Computed values

crystal; symmetry; system; theory; remark; result
barium lead sulfide BaPb3S4; No. 123; -; SevenNet-l3i5 (machine-learned potential); -; volume 28.7 Å³ per atom
intermetallic Pt2Cu3Au3; No. 6; Pm-ordered, unlike-pair fraction 43%; DFT (r2SCAN); doubtful: two programs disagree under PBEsol; refractive index at 193 nm 1.467
magnesium tantalum oxide Mg2Ta2O7; No. 227; -; DFT (PBEsol); -; "shear modulus (Hill average) 89.97 GPa; Young's modulus (Hill average) 223.5 GPa; elastic constant C11 275.3 GPa; elastic constant C12 78.74 GPa; elastic constant C44 84.83 GPa"
Zn2Cr4CAs; No. 164; -; DFT (r2SCAN); doubtful; bulk modulus 83 GPa
intermetallic FeCoPt5; No. 160; +1.5% strain applied along the [0001] axis; DFT (r2SCAN); -; "density of states within about 0.2 eV of the Fermi level 0.804 states/eV per atom; spin polarisation near the Fermi level -30.30 %; largest spin moment on one atom 3.214 μB"
chromium molybdenum phosphide CrMoP8; No. 5; -; hybrid DFT (HSE06); doubtful; calculated band gap 0.25 eV
CuCrTe2; R-3m; at 8 GPa; hybrid DFT (HSE06); doubtful: it relaxed to a cell whose proportions differ from the given one's by over 8%; net moment 0.75 μB per atom
C4N5S3; P-1; at 4.5 GPa; HSE06+D3(BJ); -; calculated band gap 0.00 eV